GGA-PBEsol predicts that In substituting for Si in Ni7Si [Fm-3m, cubic] (1 in 4) has a substitution energy E_sub of 1.95 eV.
SevenNet-0 (machine-learned potential) predicts that GaIn3Sb4 [Pm-3m, cubic] has a bulk modulus K of 48 GPa.
SOGGA11 gives a neutral Rh vacancy (site 3 of 3) in RuRh2Ga3 [P-3m1] (36-atom cell, from the pure elements) (remark: doubtful: it includes the strain energy of another functional's geometry) a formation energy E_f of 1.18 eV.
TM gives a neutral C vacancy defect (site 3 of 4) in TaZr7C4N4 [Pm, monoclinic] (32-atom cell) an electronic density of states near the Fermi level (within about 0.4 eV) of 0.309 states/eV per atom.
PET-OMat-S (machine-learned potential) predicts that Ag substituting for Cd (site 4 of 6) in Cd6STe5 [P3m1, trigonal] (1 in 18) has a substitution energy E_sub of 0.97 eV.
rVV10 predicts that VMo3S6Se2 [P3m1, trigonal] has an electronic density of states near the Fermi level (within about 0.4 eV) of 0.173 states/eV per atom, a spin polarisation of the electronic states near the Fermi level of -31.41 % and a maximum atom-resolved spin moment of 0.762 μ_B.
PET-MAD-S 1.6+D3(BJ) (machine-learned potential) predicts that Bi4SSe5 [Cm, monoclinic] has a formation energy per atom of -0.46 eV per atom.
HSE predicts that Pt substituting for Ge in A15 Cr3Ge (1 in 8) has an electronic density of states near the Fermi level (within about 0.4 eV) of 0.510 states/eV per atom.
r2SCAN+SOC gives S substituting for As (site 2 of 2) in In4As3Sb [Pmm2] (1 in 12) (remark: doubtful) a substitution energy E_sub of -0.22 eV.
HSE predicts that a two-dimensional structure of CdV2Cl6 [C2/m, monoclinic] (1 layer) (remark: not the ground state) has a maximum atom-resolved spin moment of 2.645 μ_B.
r²SCAN gives Ba substituting for Nb in fergusonite YNbO4 [C2/c] (1 in 4) a total spin moment m_s of the cell of 3 μ_B and a maximum atom-resolved spin moment of 0.594 μ_B.
PET-OMat-S (machine-learned potential) predicts that Hf substituting for Zr (3-fold site) in Zr3GeN2 [P63/mmc, hexagonal] (1 in 18) has a substitution energy E_sub of 0.12 eV.
PET-OMAD-S (machine-learned potential) gives Ag substituting for Cu in MgPd9Cu2 [P4/mmm] (1 in 8) a substitution energy E_sub of 0.27 eV.
DFT-LDA gives the (100) surface plane of ScYSb [P4/nmm, tetragonal] (4.3 Å film) a vacuum work function of 3.47 eV.
r2SCAN+rVV10 gives Co substituting for Si in Mg2SiO4 [Fd-3m] (1 in 8) a total spin moment m_s of the cell of 5 μ_B and a maximum atom-resolved spin moment of 3.132 μ_B.
BEEF-vdW gives Magnéli phase Ti5O9 (remark: doubtful: it includes the strain energy of another functional's geometry) a formation energy per atom of -3.03 eV per atom. When it is measured, the formation enthalpy is -4319.5 kJ/mol, or -3.1978 eV/atom (298 K).